{"compound": "AlH(CH3)2···CH3CH(CH3)OH reactant complex on the gas-phase protonolysis pathway to Al(CH3CH(CH3)O)(CH3)2 + H2", "system": "singlet state", "method": "ωB97X-D3(BJ)", "H-H distance (bond that the reaction forms) [Å]": 2.70, "H-H Mayer bond order (bond that the reaction forms)": 0.00}